| formula | symmetry | case | theory | remark | ordinary Hall coefficient R_0 in the weak-field limit at 295 K (negative for electron-like carriers) [×10⁻¹⁰ m³/C] |
|---|---|---|---|---|---|
| cubic Ba1 Hg1 | Pm3̄m, No. 221 | r2SCAN-relaxed structure | HSE06 + Boltzmann transport with a constant relaxation time | the same calculation in r2SCAN missed its lab check on Hall coefficients for a constant mean free path; the mean Hall coefficient's sign depends on the scattering that is assumed | -0.262 |